First-principles data

MgZrAl [P$\bar{6}$2m], (10$\bar{1}$0)-oriented surface, 6.8 Å thick film; mTASK; density of states within about 0.2 eV of the Fermi level: 0.789 states/eV per atom
CaSc$_4$Ni$_5$ [P4/mmm]; optB88-vdW; density of states within about 0.2 eV of the Fermi level: 0.619 states/eV per atom